{"formula": "ordered Mg0.2Zn0.8Se", "sg": "I-4", "xc": "TASK", "computed maximum gap around the Fermi energy [eV]": 3.177, "computed gap between the highest occupied and lowest unoccupied levels [eV]": 3.177}
{"formula": "double perovskite CaHe2ZrF6", "xc": "HSE06", "computed maximum gap around the Fermi energy [eV]": 9.248, "computed gap between the highest occupied and lowest unoccupied levels [eV]": 9.248}
{"formula": "geikielite (magnesium titanium trioxide)", "sg": "R-3", "case": "Ag incorporated on the Ti sublattice (AgTi), sublattice concentration 1/8", "xc": "HSE06", "computed maximum gap around the Fermi energy [eV]": 2.450, "computed gap between the highest occupied and lowest unoccupied levels [eV]": 0.964, "total magnetic moment per cell [μ_B]": 1, "largest on-site spin moment [μ_B]": 0.292, "experiment": "undoped MgTiO3 (R-3): band gap = 3.7 eV (298 K)"}
{"formula": "TiZr2GeO8", "sg": "P2", "case": "Al incorporated on the Ge sublattice (AlGe), sublattice concentration 1/4", "xc": "HSE06", "computed maximum gap around the Fermi energy [eV]": 2.707, "computed gap between the highest occupied and lowest unoccupied levels [eV]": 1.798, "total magnetic moment per cell [μ_B]": 1, "largest on-site spin moment [μ_B]": 0.435}
{"formula": "Cd3Zn5S5Se3", "sg": "Pm", "case": "Bi substituting for Se (next to 3 Cd and 1 Zn), 1 in 6", "xc": "DD-RSH-CAM", "remark": "doubtful", "computed maximum gap around the Fermi energy [eV]": 0.256, "total magnetic moment per cell [μ_B]": 0.000, "largest on-site spin moment [μ_B]": 0.000}
{"formula": "K2HSBr", "sg": "P2_1/m", "case": "neutral S vacancy (VS), 40-atom simulation cell", "xc": "HSE06", "computed maximum gap around the Fermi energy [eV]": 4.106, "computed gap between the highest occupied and lowest unoccupied levels [eV]": 4.106}
{"formula": "Ta6BaO16", "sg": "Amm2", "case": "S incorporated on the O sublattice (SO) (site 4 of 10), sublattice concentration 1/32", "xc": "DD-PBE0", "computed maximum gap around the Fermi energy [eV]": 3.315, "computed gap between the highest occupied and lowest unoccupied levels [eV]": 3.315}
{"formula": "alpha-NiMoO4", "sg": "C2/m", "case": "Ru substituting for Ni (site 1 of 2), 1 in 4", "xc": "HSE06", "computed maximum gap around the Fermi energy [eV]": 2.101, "computed gap between the highest occupied and lowest unoccupied levels [eV]": 2.101, "total magnetic moment per cell [μ_B]": 6, "largest on-site spin moment [μ_B]": 1.729, "experiment": "undoped NiMoO4 (C2/m): optical gap = 2.81 eV (powder, UV-Vis diffuse reflectance)"}